First-principles data

With r2SCAN meta-GGA, we obtain for hexagonal Zr3AlC2 (space group P63/mmc) (same cell size and shape as Ti3AlC2) a room-temperature resistivity of 33.8 μΩ·cm. With DFT (PBEsol), we obtain for rhombohedral BaIrZnIn (space group R3m) a room-temperature resistivity of 48.4 μΩ·cm. With DFT (PBEsol), we obtain for tetragonal ScIr3Al2 (space group P4/mmm) a room-temperature resistivity of 8.5 μΩ·cm. With r2SCAN meta-GGA, we obtain for orthorhombic Nb2TiMo (space group Cmm2) a room-temperature resistivity of 45.2 μΩ·cm. Calculations on cubic TiV2Au (space group F-43m) (same cell size and shape as TiV2Ir) with DFT (PBEsol) yield a room-temperature resistivity of 38.0 μΩ·cm. Calculations on tetragonal BaMgAu2Zn (space group I-4m2) with DFT (PBEsol) yield a room-temperature resistivity of 16.8 μΩ·cm. Calculations on tetragonal Sc4MgAg (space group P4/mmm) with r2SCAN meta-GGA (remark: doubtful) yield a room-temperature resistivity of 108.2 μΩ·cm. Calculations on tetragonal ZrV2 (space group I4/mmm) with DFT (PBEsol) yield a room-temperature resistivity of 57.1 μΩ·cm. Calculations on hexagonal LaNiGe (space group P-6m2) with DFT (PBEsol) yield a room-temperature resistivity of 63.8 μΩ·cm. With DFT (PBEsol), we obtain for rhombohedral SrPtCuZn (space group R3m) a room-temperature resistivity of 13.3 μΩ·cm. Calculations on monoclinic Ti6C5 (space group C2/m) with r2SCAN meta-GGA yield a room-temperature resistivity of 16.3 μΩ·cm. With DFT (PBEsol), we obtain for tetragonal Ti2Ru4NiAl3 (space group P4mm) a room-temperature resistivity of 22.7 μΩ·cm. Calculations on tetragonal Ti3Pt2Ga (space group P4/mmm) with r2SCAN meta-GGA yield a room-temperature resistivity of 31.4 μΩ·cm. Calculations on tetragonal Zr3AuZn2 (space group P4mm) with r2SCAN meta-GGA yield a room-temperature resistivity of 59.9 μΩ·cm. With r2SCAN meta-GGA, we obtain for Y2Ir2Cu (space group Immm) (on the lattice of Y2Ir2Ag) a room-temperature resistivity of 35.6 μΩ·cm. With DFT (PBEsol), we obtain for tetragonal ordered W0.75Mo0.25Si2 (space group P4/mmm) a room-temperature resistivity of 12.7 μΩ·cm.